Simulation summary

LaMn2Si2 (space group I4/mmm) by DFT (r2SCAN) => magnetic moment 0.00 μB/atom [experiment: saturation moment per atom 0.616 μB (ThCr2Si2 type, powder, 4.2 K, at 20 kOe, Faraday method)]
Hf3ZnO (space group Cmcm) by DFT (r2SCAN) => magnetic moment 0.00 μB/atom
AlCrF5 (space group Immm) by r2SCAN+U => density 3.45 g/cm³, energy above competing phases 29 meV/atom
Mg3MnTe4 (space group Pmn21) by DFT (r2SCAN) => calculated band gap 2.66 eV
Cs2Sr3Br8 (space group C2/m) by derived from DFT (r2SCAN) => band gap of the r2SCAN run from which G0W0 starts 5.16 eV
SiAs4Te7 (space group P-3m1) by hybrid DFT (HSE06) => calculated band gap 0.21 eV
SrCoN (space group P42/mmc) by DFT (r2SCAN) => magnetic moment 0.00 μB/atom
Ca3Mg2Fe(CO3)6 (space group P-1) by hybrid DFT (HSE06) => calculated band gap 4.10 eV
Sn2Te3 (space group R-3m) by r2SCAN+rVV10 => formation energy -0.24 eV/atom
Ag3Cu3P2S8 (space group P1), (03-2) surface by DFT (r2SCAN) (remark: perhaps lowered by a distortion) => surface energy 0.24 J/m2
ordered ZnTe0.5S0.5 (space group Cm) by DFT (r2SCAN) => formation energy -0.72 eV/atom
Rb2TcCl6 (rubidium hexachlorotechnetate(IV)) (space group Fm-3m) by r2SCAN+rVV10 => density 3.33 g/cm³, energy above competing phases -160 meV/atom, cohesive energy 3.55 eV/atom
Na2CuP2O7 (space group C2/c) by r2SCAN+U => largest atomic moment 0.73 μB, magnetisation 0.00 T, lead of parallel spins over the best other order -2 meV per magnetic atom
Ti5SnSb2 (space group I4/mcm), (001) surface by DFT (r2SCAN) => work function 3.77 eV
ordered In0.25Al0.75N (space group Cm) by AFQMC on cohesion (with the RPA's size correction) => cohesive energy by AFQMC 5.269 eV per atom, share of the cohesive energy that comes from correlation 39 %
Fe4Zn (space group Fmmm) by DFT (r2SCAN) => volume 12.1 Å³/atom
Hf2CoIn (space group Fm-3m), (210) surface by DFT (r2SCAN) => work function 4.07 eV
Al4C2SeS (space group Pc) by DFT (r2SCAN) => volume 15.9 Å³/atom
Ni4GeB (space group P-1), no spin by DFT (r2SCAN) => volume 10.2 Å³/atom
MgHfO3 (space group R3c), (01-12) surface by DFT (r2SCAN) (remark: may be polar) => surface energy 1.95 J/m2
Zr3S (space group Cmcm), (041) surface by DFT (r2SCAN) => work function 3.64 eV
KRuP (space group P4/nmm), (001) surface by r2SCAN+rVV10 => work function 2.27 eV
Gd3Co2Ge4 (space group C2/m) by DFT (r2SCAN) => largest atomic moment 7.15 μB, magnetisation 0.00 T, size of the spin polarisation at Fermi level 0.00 %, lead of parallel spins over the best other order -26 meV per magnetic atom
ilmenite-type lithium niobate (space group R-3) by derived from the RPA on formation and cohesion (on r2SCAN's orbitals) => formation energy per O atom by the RPA -4.46 eV